DFT results

At the optB86b-vdW on r²SCAN geometries level, germanium replacing tungsten in WSi2 (tungsten silicide) (I4/mmm) (rich limits from the elemental reference phases or the onset of spontaneous vacancy formation, neglecting secondary compound phases) (remark: not checked against measurements; may not be converged with the cell's size) shows a defect formation energy of dissolved Ge, W-rich chemical potentials, bulk Ge reference of 5.14 eV and a defect formation energy of dissolved Ge, Si-rich chemical potentials, bulk Ge reference of 4.22 eV.
According to r2SCAN meta-GGA, potassium replacing nickel in NiSi (nickel monosilicide) (Pnma) (rich limits from the elemental reference phases or the onset of spontaneous vacancy formation, neglecting secondary compound phases) (remark: not checked against measurements) has a defect formation energy of dissolved K, Ni-rich chemical potentials, bulk K reference of 7.32 eV and a defect formation energy of dissolved K, Si-rich chemical potentials, bulk K reference of 6.37 eV.
At the r2SCAN meta-GGA level, interstitial indium in Pd2Si (dipalladium silicide) (P-62m) (remark: not checked against measurements) shows an E_sol(In) vs. bulk In of 0.41 eV.
According to optB86b-vdW on r²SCAN geometries, La on Ta's site in TaSi2 (P6222) (rich limits set by the pure elements or spontaneous vacancies, ignoring other compounds) (remark: not checked against measurements) has a defect formation energy of dissolved La, Ta-rich chemical potentials, bulk La reference of 3.70 eV and a defect formation energy of dissolved La, Si-rich chemical potentials, bulk La reference of 2.34 eV.
According to PBEsol on r²SCAN geometries, Nb on Al's site in RhAl (Pm-3m) (rich limits set by the pure elements or spontaneous vacancies, ignoring other compounds) (remark: not checked against measurements) has a defect formation energy of dissolved Nb, Rh-rich chemical potentials, bulk Nb reference of -0.03 eV and a defect formation energy of dissolved Nb, Al-rich chemical potentials, bulk Nb reference of 1.91 eV.
At the DD-PBE0 on r²SCAN geometries level, Mn interstitial in hydrogenated amorphous silicon nitride (a-SiN:H, 20 at.% H) (+3 charge state, Fermi level at the middle of the gap, averaged over supercells using the most stable site in each) (remark: not checked against measurements; the glass is a bond-switching model; the guest binds to a flaw of the glass in some cells) shows a solution energy relative to an isolated Mn atom of 1.45 eV.
At the r2SCAN meta-GGA level, an extra Na atom in amorphous HfSiO4 (charge +1, Fermi level at mid-gap, mean over cells' lowest sites) (remark: not checked against measurements; a learned potential made the glass; the glass settled further in some cells) shows a solution energy with bulk sodium as the reference state of -2.72 eV and a solution energy relative to an isolated Na atom of -3.80 eV.
According to optB86b-vdW on r²SCAN geometries, cobalt replacing osmium in AlOs (Pm-3m) (remark: not checked against measurements) has a heat of solution of cobalt (references: bulk Co and bulk Os) of -0.27 eV.
According to r2SCAN meta-GGA, an extra Ga atom in amorphous Pd80Si20 (relaxed from the largest voids, mean over sites) (remark: not checked against measurements; a learned potential made the glass) has a solution energy with bulk gallium as the reference state of -0.92 eV.
According to r2SCAN meta-GGA, an extra Ru atom in amorphous La2O3 (charge +3, Fermi level at mid-gap, mean over cells' lowest sites) (remark: not checked against measurements; a learned potential made the glass; the glass settled further in some cells) has a solution energy with bulk ruthenium as the reference state of 0.94 eV.
At the r2SCAN meta-GGA level, interstitial bromine in TiAl (titanium monoaluminide) (P4/mmm) (preferred site, Br with 2 Al and 4 Ti as neighbors, host Al displaced from regular lattice positions, HBr as Br source and H2 as by-product) (remark: not checked against measurements; run without spin, though r2SCAN would give the crystal moments) shows an E_sol (no ZPE) of 4.47 eV and a ZPE-corrected solution energy of 4.49 eV.
At the rev-vdW-DF2 on r²SCAN+rVV10 geometries level, one H2 molecule in amorphous Na2Si2O5 (at one cell's lowest site, centred 2.32 Å from the nearest atom of the undisturbed glass, closest contact H to O 2.33 Å) (remark: not checked against measurements; a learned potential made the glass) shows a ΔE_sol (free gas → dissolved state, negative if exothermic) of -0.10 eV.
According to HSE06 on r²SCAN geometries, an extra molybdenum atom in amorphous SiOₓ where x = 1.75 (+2 charge state, Fermi level at the middle of the gap, averaged over supercells using the most stable site in each) (remark: not checked against measurements; the glass is a bond-switching model) has a solution energy relative to an isolated Mo atom of 0.85 eV.
At the PBEsol on r²SCAN geometries level, interstitial Mo in Ni2Si (Pnma) (remark: not checked against measurements; it pushes an atom of Ni off its site) shows an E_sol(Mo) vs. bulk Mo of 4.04 eV.
At the RPBE on r²SCAN geometries level, Nb on Si's site in CoSi2 (Fm-3m) (remark: not checked against measurements) shows a heat of solution of niobium (references: bulk Nb and bulk Si) of 0.43 eV.
According to optB86b-vdW on r²SCAN geometries, titanium replacing tantalum in TaB2 (tantalum diboride) (P6/mmm) (remark: not checked against measurements) has a heat of solution of titanium (references: bulk Ti and bulk Ta) of -1.65 eV.